{"formula": "O4 Sr5(100)", "sg": "I4/m", "case": "film thickness 8.2 Å", "xc": "HISS+SOC", "remark": "doubtful: it includes the strain energy of another functional's geometry", "surface energy σ [J/m²]": 0.62}